* α-Al2O3 (R-3c), C on O's site next to Mg on Al's site, in its lowest form at each charge: HSE06 hybrid DFT (remark: the supercell may bias an open shell's anisotropy; a charge isn't stable at this strain; not checked against measurements) (0/-1) charge transition level above the VBM at -2% biaxial strain in the (001) plane 3.203 eV